Simulation summary

nitrided SiO2 on Si0.75Ge0.25(110) strained to Si, mean line of the regular Si atoms inside the amorphous SiO2 in a stack
functional: HSE06 ΔSCF
remark: one small model of the interface; includes this model's interface dipole
Si 2p BE referenced to the Si0.75Ge0.25 VBM (calibrated to a single experimental peak): 103.30 eV

a-HfO2/a-SiO2 between TiN(001) electrodes with 1.7 extra O atoms per nm², Si atom (bonded to 3 O at 1.60 to 1.61 Å and 1 F at 1.63 Å; bonded to the added F; 3.6 Å into the amorphous SiO2 from the electrode's outer plane) at F on O's site (2.1 Å into the amorphous SiO2 from the electrode's outer plane) in a stack
functional: PBEsol ΔSCF on r2SCAN geometries
remark: atoms' shifts narrowly missed their lab check; one small model of the interface; the oxide's binding energies are probably too high
Si 2p core-level binding energy referenced to E_F and calibrated against one experimental peak: 103.95 eV

structural model 3 of SiO2 on (001)-oriented Si, mean line of the regular Si atoms inside the amorphous SiO2 in a stack
functional: PBEsol ΔSCF on HSE06 geometries
remark: one small model of the interface; includes this model's interface dipole
XPS binding energy of Si 2p with respect to the silicon valence band edge, calibrated to a single experimental line: 103.50 eV

HfO2/SiO2 on Si(001) (model 2), mean line of the regular Si atoms inside the Si in a stack
functional: r2SCAN ΔSCF on HSE06 geometries
remark: one small model of the interface
XPS binding energy of Si 2p with respect to the silicon valence band edge, calibrated to a single experimental line: 99.30 eV

SiO2 on 4H-SiC(0001) and (000-1) (model 2), mean line of the regular Si atoms inside the 4H-SiC in a stack
functional: r2SCAN ΔSCF on HSE06 geometries
remark: one small model of the interface
Si 2p BE (vs. 4H-SiC VBM, calibrated to one measured line): 99.58 eV

amorphous SiO2 sandwiched between W(110) electrodes with 1.8 additional O atoms/nm², mean line of the regular Si atoms 3 to 5.5 Å from the metal in the amorphous SiO2 in a stack
functional: r2SCAN ΔSCF
remark: one small model of the interface; the stack has a lower, rebuilt form; the oxide's binding energies are probably too high
Si 2p core-level binding energy referenced to E_F and calibrated against one experimental peak: 103.34 eV

orthorhombic Hf0.5Zr0.5O2(100) on amorphous SiO2, mean line of the regular Si atoms inside the amorphous SiO2 in a stack
functional: HSE06 ΔSCF
remark: one small model of the interface; the alloy is an ordered stand-in
core-level Si 2p binding energy (from the valence band maximum of orthorhombic Hf0.5Zr0.5O2, calibrated to one measured line): 100.08 eV

amorphous SiO2 sandwiched between TaN(001) electrodes with 4.0 additional O atoms/nm², Si atom (bonded to 4 O at 1.61 to 1.65 Å; 5.5 Å into the amorphous SiO2 from the electrode's outer plane) in a stack
functional: r2SCAN ΔSCF
remark: atoms' shifts narrowly missed their lab check; one small model of the interface; the oxide's binding energies are probably too high
Si 2p core-level binding energy referenced to E_F and calibrated against one experimental peak: 103.82 eV